First-principles data

[r²SCAN ΔSCF on r²SCAN+rVV10 geometries] bare Rh(111), surface Rh atom (bonded to 9 Rh, and to Sn of the adsorbate; level with the adsorbate-free surface's top heavy atom; one of 2 alike) beside intact adsorbed Sn(NMe2)4, coverage 1.01 per nm² (remark: its lab check passed, but had no case like this; partly dissociated, with a bond stretched by over 18%; at best metastable, as a reacted form is lower): core-level Rh 3d5/2 binding energy (from the Fermi level, calibrated to one measured line) = 306.79 eV, core-level Rh 3d5/2 binding-energy shift (relative to the substrate's own line) = -0.43 eV, initial-state part of the Rh 3d5/2 shift (relative to the substrate's own line) = -0.55 eV, final-state (screening) part of the Rh 3d5/2 shift (relative to the substrate's own line) = 0.12 eV
[r²SCAN+rVV10] β-Si₃N₄(0001) termination carrying 6.0 NH₂ + 6.0 NH per nm², I atom (bonded to Ti; accepting an H bond from N; one of 4 alike) of intact adsorbed TiI4, adsorbed at an areal density of 0.67/nm² (remark: a bond of the surface opens): bond length I-Ti = 2.69 Å, hydrogen-bond length from H to its acceptor (accepted from N) = 2.66 Å, height above the adsorbate-free surface's top heavy atom = 3.1 Å
[HSE06 on r²SCAN geometries] amorphous In-Ga oxide (In:Ga = 3:1), Ga atom (bonded to 4 O; 3.30 Å from the defect) at an O vacancy holding one H (charge -1; as H on metal; the missing O was bonded to 2 In and 2 Ga; nearest metals Ga at 2.0 Å, In at 2.2 Å, In at 2.4 Å, Ga at 2.5 Å and Ga at 3.3 Å) (remark: such values missed their lab check; a learned potential made the glass; it may ionize in a larger cell; metals trap two of the electrons, and in HSE06 such forms are almost never as stable as charge +1; includes a lasting rearrangement of the glass): quadrupole coupling C_Q of ⁷¹Ga = 8.7 MHz
[HSE06 on r²SCAN+rVV10 geometries] w-Al₀.₆₇Sc₀.₃₃N:Ga with Ga at 8.33% of cation sites, (0001) film, +3% biaxial strain, one Al₂₈Sc₁₆Ga₄N₄₈ SQS, lowest-barrier unconstrained switching path found, 48 f.u. (remark: not checked against measurements): switching barrier = 45.1 meV per formula unit
[r²SCAN+rVV10] initially unpassivated aluminum (110) surface with hydrogen adsorbed to an areal density of 8.9 atoms/nm², removal of one surface atom as AlH3(g), surface area of 0.90 nm² per cell (remark: not checked against measurements; a rebuilt layer, which a real surface needn't reach; an upper bound): removal energy (at the easiest site found, with any ligands taken from the surface) = 1.67 eV
[r2SCAN] Si at the Σ7 (321)[1̄11] symmetric tilt grain boundary in bcc Mo, lowest-energy site, one solute atom per 0.93 nm²: shortest Si-Mo distance from the solute = 2.50 Å, Bader charge of the Si solute = -0.61 e, Voronoi volume of the Si solute = 14.7 Å³
[HSE06] A15 GaNb₃, r2SCAN-optimized geometry (remark: the lattice has imaginary phonons at 295 K in one or more functionals): ballistic conductance per area (across the (001) plane) = 0.908 ×10¹⁵ S/m², ballistic conductance per area (across the (110) plane) = 0.971 ×10¹⁵ S/m², ballistic conductance per area (across the (111) plane) = 0.996 ×10¹⁵ S/m²
[LC-ωPBE-D3(BJ)/SMD//B3LYP-D4] aqueous Ge(OGeH₃)(OH)₂-OGeH₃ + HCl reaction (Ge–O cleavage, GeO₂ cluster model), extra explicit H2O: 3, etchant: 1 mol/L, preassociated, mechanism: associative (remark: this method missed its lab check): Gibbs energy of the reactant complex relative to the separated reactants (25 °C) = 9.0 kJ/mol, Gibbs energy of the first transition state relative to the separated reactants (Ge-Cl forms and H transfer, 25 °C) = 20.6 kJ/mol, Gibbs energy of the intermediate relative to the separated reactants (adduct, 25 °C) = 16.1 kJ/mol, Gibbs energy of the second transition state relative to the separated reactants (Ge-O breaks, 25 °C) = 24.8 kJ/mol, Gibbs energy of the product complex relative to the separated reactants (25 °C) = 11.9 kJ/mol
[PBEsol on HSE06 geometries] diamond cubic Si (Fd-3m), S on Si's site next to a vacancy of Si, charge -1, spin 1/2, about Cs symmetry, nucleus: Si with 3 Si at 2.36 to 2.43 Å, with the most spin, mean of 2 alike (remark: not a gapped ground state in this method; sensitive to the k-mesh): net spin on the atom (in its Voronoi cell) = 0.097 electrons
[r2SCAN] GaAs (F-43m), in hydrostatic tension: shortest Ga-As distance (among the unstrained crystal's neighbours, at the highest stress) = 2.8 Å, longest Ga-As distance (among the unstrained crystal's neighbours, at the highest stress) = 2.80 Å
[r²SCAN + a Boltzmann size-effect model] Heusler Cu₂InLu, single-crystalline, (110) top surface, in-plane current with I ⟂ [11̄0], specularity parameter p = 0 at all surfaces (remark: not checked against measurements; its bulk resistivity comes from a calculation that missed its lab check): thin-film resistivity at 295 K (5 nm thick) = 22.1 μΩ cm, thin-film resistivity at 295 K (10 nm thick) = 18.3 μΩ cm, thin-film resistivity at 295 K (20 nm thick) = 16.2 μΩ cm
[RPBE] Al_1 on W(110), no chemical reaction with the support (remark: the same calculation in r2SCAN+rVV10 missed its lab check): binding energy against the free atom (positive if bound) = 3.57 eV
[scalar-relativistic r²SCAN] pair of neutral Sn and Re atoms in vacuum, lowest-lying electronic state obtained: highest occupied orbital energy (1.5 Å apart) = -4.66 eV, highest occupied orbital energy (1.6 Å apart) = -4.36 eV, highest occupied orbital energy (1.8 Å apart) = -4.51 eV, highest occupied orbital energy (2 Å apart) = -4.78 eV, highest occupied orbital energy (2.2 Å apart) = -5.04 eV, highest occupied orbital energy (2.4 Å apart) = -4.93 eV
[HSE06] anatase TiO2 (I41/amd), Mg on Ti's site next to interstitial H, in its lowest form at each charge (remark: not checked against measurements): change in formation energy at a hydrostatic volume change of -1.5% (charge -1, Fermi level at the valence band top) = 94 meV, change in formation energy at -2% biaxial strain in the (001) plane (charge -1, Fermi level at the valence band top) = 305 meV, change in formation energy at -1% strain under uniaxial stress along [100] in the most favourable orientation (charge -1, Fermi level at the valence band top) = 41 meV
[r²SCAN+rVV10] bare CoSi2(111), ending in a Si-Co-Si trilayer, Cl atom (in CH3Cl2Si; bonded to Si, and to Si of the surface) of reacted SiMeCl3 (split into CH3Cl2Si (on Co and Si) and Cl (on Co and Si)), coverage 0.91 per nm² (remark: other products may be lower): bond length Cl-Si = 2.27 Å, bond length Cl-Si (to the surface) = 2.37 Å, height above the adsorbate-free surface's top heavy atom = 2.3 Å
[r²SCAN+rVV10 with PBEsol's Born charges and ε∞] rutile TiO₂ codoped with 1 Sc_Ti and 1 F_O per 16 f.u., most stable arrangement identified, unstressed, Cm (No. 8), ideal rutile frame with a ≤ b, mechanically clamped monodomain at 0 K (remark: this method missed its lab check; functionals disagree on how polar it is; the cell is polar, so this may be a frozen ferroelectric's response; undoped rutile TiO2 comes out much too soft): permittivity between fields of ±1 MV/cm (along c) = 277, polarization induced by 1 MV/cm (along c, in the stiffer sense) = 23.45 μC/cm², energy density stored at 1 MV/cm (along c, in the stiffer sense) = 9.17 J/cm³, polarization induced by 1 MV/cm (along c, in the softer sense) = 25.37 μC/cm², energy density stored at 1 MV/cm (along c, in the softer sense) = 9.39 J/cm³
[DD-r²SCAN] monoclinic IGZO (P2/m), hydrogen interstitial defect next to the oxygen self-interstitial, chemically ordered cations, lowest-energy relaxed structure in each charge state (remark: not checked against measurements): relaxation volume (charge -1, Fermi level at the valence band top) = 12.6 Å³, relaxation volume (charge -1, Fermi level at the conduction band bottom) = 8.9 Å³, slope of the formation energy with tensile biaxial strain in the (001) plane (charge -1, Fermi level at the valence band top) = -272 meV/%, slope of the formation energy with tensile strain under uniaxial stress along [100] (charge -1, Fermi level at the valence band top) = -68 meV/%
[PBEsol at r²SCAN's lattice] w-aluminum nitride, hydrogen interstitial defect, charge state -1, C_3v symmetry: mean distance from H to 3 Al neighbours (for the defect's H) = 1.763 Å
[PBEsol on r²SCAN+rVV10 geometries] a free-standing (110) film of 8 cation layers cut from cubic (fluorite, Fm-3m) CeO2, with 1 NH3 taken up on each face per 42 Å² cell (remark: not checked against measurements): surface energy (mean of both faces, relative to the crystal and free NH3 at 0 K) = 0.88 J/m², energy relative to the bulk cubic (fluorite, Fm-3m) phase and free NH3 at 0 K = 285.1 meV per cation, energy change from the bare film (per NH3 taken up, negative if favorable) = -0.720 eV
[RPBE//r²SCAN+rVV10] otherwise H-passivated 4H-SiC(0001̄) surface with bilayer-high steps, reaction SiHCl3(g) → SiCl3* + H* (dissociative adsorption; SiCl3 goes to the C atom and H to the Si atom) at an atom of a step's edge and a top atom bonded to it (bare Si and bare C), A = 2.62 nm² per surface cell (remark: not checked against measurements): adsorption energy before reaction (negative if bound) = 0.22 eV, reaction energy (from the separated reactants to the product) = -2.04 eV
[transition-state theory on r²SCAN+rVV10] clean Si(001)-2x1, one As in the nearest non-bonded like site of the top layer, reaction SiH4(g) → SiH3* + H* (dissociative adsorption) at the two atoms of one dimer (bare Si and bare Si), A = 2.36 nm² per surface cell (remark: this method missed its lab check on barriers): log10 of the rate of crossing the barrier in s⁻¹ (from the gas at 1 Torr, per free site, 400 °C) = 3.4, log10 of the rate of crossing the barrier in s⁻¹ (from the gas at 1 Torr, per free site, 600 °C) = 3.3, log10 of the rate of crossing the barrier in s⁻¹ (from the gas at 1 Torr, per free site, 800 °C) = 3.3, log10 of the rate of crossing the barrier in s⁻¹ (from the gas at 1 Torr, per free site, 1000 °C) = 3.3, log10 of the rate constant of crossing the barrier in s⁻¹ (from the adsorbed state, 400 °C) = 9.9, log10 of the rate constant of crossing the barrier in s⁻¹ (from the adsorbed state, 600 °C) = 10.4
[r²SCAN+rVV10//rev-vdW-DF2] an adlayer of CN on Mo/Si-terminated tetragonal MoSi2(110), 1.25 nm² cell (remark: not checked against measurements; at best metastable in rev-vdW-DF2; a forced packing, past saturation): mean formation energy per adsorbate (16.8 per nm², against CH4(g), NH3(g) and H2(g)) = 4.81 eV
[LDA] O-deficient, Al-doped monoclinic HfO₂ (P21/c), 12.5% of cation sites holding Al and 3.12% of O sites empty for charge neutrality, epitaxial constraint: polar phase (111), biaxial strain +2%, orientation of lowest energy for this phase, 1 SQS, Hf₂₈Al₄O₆₂ (remark: not checked against measurements; the monoclinic phase is strongly distorted): calculated band gap (counting any defect levels) = 3.78 eV
[r²SCAN+rVV10] clean (0001) surface of ruthenium, (2,4-dimethylpentadienyl)(ethylcyclopentadienyl)ruthenium adsorbed on a full inhibitor layer of pyridine (bound by pyridine → pyridine*; 2.5 per nm²), A = 1.57 nm² per cell: shortest distance from the molecule's H to an inhibitor's N = 2.41 Å, height of the precursor's Ru above the undisturbed layer's top heavy atom = 4.1 Å, net Bader charge of the adsorbed molecule = 0.00 e
[scalar-relativistic r²SCAN] pair of neutral Fe and W atoms in vacuum, μ < 0 if W is δ−, lowest-energy electronic solution found: dipole moment (0.7 Å apart) = 0.59 D, dipole moment (0.8 Å apart) = 0.50 D, dipole moment (0.9 Å apart) = 0.64 D, dipole moment (1 Å apart) = 0.74 D, dipole moment (1.1 Å apart) = 0.22 D, dipole moment (1.2 Å apart) = 0.14 D
[RPBE//r²SCAN+rVV10] LaF₃(0001) slab, ligand transfer F* + AlCl(CH3)2 → CH3* + AlFCl(CH3), which hands CH3 to a top La atom (originally bonded to 9 F), surface area of 1.33 nm² per cell (remark: r2SCAN+rVV10 missed its lab check on barriers; a higher saddle may lie on the way; a lower path may exist): activation barrier (from the adsorbed state) = 2.29 eV, transition-state energy (relative to the separated reactants) = 1.63 eV, reverse barrier (from an intermediate) = 0.41 eV, overall barrier (largest rise from any state to a later one, desorption included) = 2.29 eV
[r²SCAN+rVV10] amorphous HfO₂ with 6.7×10¹⁴ OH/cm², reaction O-H* + Ru(tmm)(CO)3 → O-Ru(CO)3(tmm·H)* (Ru(tmm)(CO)3 = tricarbonyl(trimethylenemethane)ruthenium) at a full inhibitor layer of butanethiol (bound by BuSH + OH* → C4H9S* + H2O; 3.3 per nm²), A = 1.19 nm² per cell (remark: not checked against measurements; one patch of a glass that a learned potential made): reaction energy (from the separated reactants to the adsorbed products) = 0.84 eV
[a mean-field microkinetic model on r²SCAN+rVV10//rev-vdW-DF2 (worse than guessing on published processes)] thermal ALD of Al3Ti on Al-terminated Al3Ti(110) from Ti(N(CH3)2)3Cp, then Al(CH3)3, then H2, doses: 10 Pa for 2 s then 100 Pa for 10 s then 100 Pa for 10 s, with 5 s purges (remark: this model missed its lab check; the model has no sink for the precursor's carbon, so any that stays limits growth; saturation is unsure, as dense layers rebuild the surface; the cycles deposit an excess of the co-reactant's metal, with solid AlN favoured; the co-reactant alone keeps depositing its own metal): net Al growth per cycle (400 °C) = 49 atoms/nm², net Ti growth per cycle (400 °C) = 0.011 atoms/nm²
[PBEsol on rescaled r²SCAN geometries] RuSi (Pm-3m), free-standing 0.82 nm thick (110) film, 4 atomic layers, 300 K, current along [001] (remark: not checked against measurements): ballistic conductance per width = 8.83 G₀/nm, ballistic conductance per cross-sectional area = 0.831 ×10¹⁵ S/m², ratio to the bulk's ballistic conductance per area = 1.83, ratio to the bulk's conductivity (at the same constant relaxation time) = 1.12
[r²SCAN + SOC + Boltzmann transport with a constant mean free path] orthorhombic Rh₅Si₃ (Pbam), r2SCAN-optimized geometry with lattice parameters c < a < b (remark: the same calculation in r2SCAN missed its lab check): apparent carrier density from the size of the mean Hall coefficient at 295 K = 2.65 ×10²² cm⁻³, Hall mobility at 295 K per nm of mean free path = 1.16 cm²/(V s)
[HSE06] monoclinic HZO (Pc), fluorine-on-oxygen substitution next to a silicon-on-hafnium substitution, ordered alloy, lowest-energy configuration for each charge state (remark: not checked against measurements): change in formation energy at a hydrostatic volume change of -1.5% (charge +1, Fermi level at the valence band top) = 96 meV, change in formation energy at a hydrostatic volume change of +1.5% (charge +1, Fermi level at the valence band top) = -108 meV, change in formation energy at -2% biaxial strain in the (001) plane (charge +1, Fermi level at the valence band top) = 151 meV, change in formation energy at +2% biaxial strain in the (001) plane (charge +1, Fermi level at the valence band top) = -248 meV, change in formation energy at -1% strain under uniaxial stress along [100] (charge +1, Fermi level at the valence band top) = 78 meV, change in formation energy at +1% strain under uniaxial stress along [100] (charge +1, Fermi level at the valence band top) = -86 meV
[r2SCAN] non-crystalline In–Ga–Zn oxide with [In]:[Ga]:[Zn] = 1:3:2, O atom (bonded to 2 Ga and 1 Zn; 3.87 Å from the defect) at interstitial H (charge -1; as a hydroxyl; nearest metals Ga at 2.4 Å, In at 2.7 Å, In at 2.8 Å, Ga at 3.1 Å and Zn at 3.4 Å) (remark: not checked against measurements; a learned potential made the glass; metals trap two of the electrons, and in HSE06 such forms are almost never as stable as charge +1; without the cell's charged background, about 0.2 eV higher per unit of positive charge; with the core hole its sign may differ): initial-state O 1s binding-energy shift (relative to its element's mean in the defect-free film) = 0.37 eV, initial-state O 1s binding-energy shift (relative to the same atom without the defect) = -0.18 eV